SrLa2Ag(110) slab [P4mm], 5.3 Å thick layer
functional: HSE03
remark: doubtful
work function: 2.52 eV

Rh3Cu(11-20) slab [P-6m2], 6.7 Å thick layer
functional: HSE12
work function: 4.66 eV